tetragonal IrBaN (P4/mmm, tetragonal) | PBE+D3 | formation energy per atom -0.56 eV per atom
tetragonal BiThPo (P4/nmm, tetragonal) | r2SCAN+rVV10 | formation energy per atom -0.90 eV per atom
BaTl2In2 (I4/mmm) | DFT (r2SCAN) | formation energy per atom -0.41 eV per atom
orthorhombic ZnAg₂I₄ (Pmn2₁, orthorhombic) | r2SCAN+rVV10 | formation energy per atom -0.43 eV per atom
cubic TiNa₃RbS₄ (P4̄3m, cubic) | hybrid DFT (HSE06) | formation energy per atom -1.39 eV per atom
tetragonal Mg₇SrP (I4mm, tetragonal) | DFT (r2SCAN) | formation energy per atom -0.24 eV per atom
LiSmSe2 (R-3m) | r2SCAN+rVV10 | formation energy per atom -1.94 eV per atom
YNi3Ge2 (P6/mmm) | DFT (r2SCAN) | formation energy per atom -0.53 eV per atom
tetragonal TiYGe (P4/nmm, tetragonal) | DFT-PBEsol | formation energy per atom -0.76 eV per atom
tetragonal RhRuMgSb (P4/nmm, tetragonal) | r2SCAN+rVV10 | formation energy per atom -0.43 eV per atom
In2IBr (Pmma) | optB86b-vdW | formation energy per atom -0.58 eV per atom
chalcopyrite MgSiAs₂ (I4̄2d, tetragonal) | hybrid DFT (HSE06) | formation energy per atom -0.39 eV per atom
Cd3Te2Br2 (P-4m2) | r2SCAN+rVV10 | formation energy per atom -0.69 eV per atom
triclinic NbS₂Br₂ (P1̄, triclinic) | r2SCAN+rVV10 | formation energy per atom -1.01 eV per atom
rhombohedral InGeTe₃ (R3̄, rhombohedral) | r2SCAN+rVV10 | formation energy per atom -0.27 eV per atom
hexagonal AlZnY (P6̄2m, hexagonal) | DFT-PBEsol | formation energy per atom -0.42 eV per atom
monoclinic Bi₂SnFr₂ (C2/m, monoclinic) | r2SCAN+rVV10 | formation energy per atom -0.36 eV per atom
trigonal Zn₂P₂Se₆ (P3̄1m, trigonal) | r2SCAN+rVV10 | formation energy per atom -0.38 eV per atom
TlSCl7 (P3) | DFT (r2SCAN) | formation energy per atom -0.50 eV per atom
UO3 (Pm-3m) | DFT (r2SCAN) | formation energy per atom -3.22 eV per atom; vs measured: formation enthalpy = -1213.5 kJ/mol (δ, ReO3 structure, 298 K)
AsH3 (R3m) | DFT (r2SCAN) | formation energy per atom 0.09 eV per atom
hexagonal Zn₃Nd₂P₄ (P6₃/mmc, hexagonal) | DFT (r2SCAN) | formation energy per atom -0.96 eV per atom
rhombohedral CuMgLiSi₂ (R3m, rhombohedral) | DFT-PBE | formation energy per atom -0.06 eV per atom
monoclinic NbPmO₄ (C2/c, monoclinic) | DFT (r2SCAN) | formation energy per atom -3.42 eV per atom
LaAsTe (Pnma) | r2SCAN+rVV10 | formation energy per atom -1.52 eV per atom
ScAl4B (P6/mmm) | DFT (r2SCAN) | formation energy per atom -0.07 eV per atom
hexagonal SnSrK (P6₃/mmc, hexagonal) | r2SCAN+rVV10 | formation energy per atom -0.42 eV per atom
tetragonal ZnZr₂H₂ (I4/mmm, tetragonal) | DFT (r2SCAN) | formation energy per atom -0.48 eV per atom
hexagonal HgKSb (P6₃/mmc, hexagonal) | optB86b-vdW | formation energy per atom -0.37 eV per atom
Li5AuN2 (P6/mmm) | DFT (r2SCAN) | formation energy per atom -0.41 eV per atom
trigonal Hf₄CN₂S₂ (P3̄m1, trigonal) | DFT-PBEsol | formation energy per atom -1.56 eV per atom
hexagonal SnTi₃Ba₄O₁₂ (P6₃mc, hexagonal) | r2SCAN+rVV10 | formation energy per atom -3.25 eV per atom